DFT results

SbI3Br2Cl6 in P-1 by CHGNet 0.3.0+D3(BJ) (machine-learned potential) → lowest q = 0 optical phonon frequency ν_opt (minus sign if imaginary) 10.54 cm^-1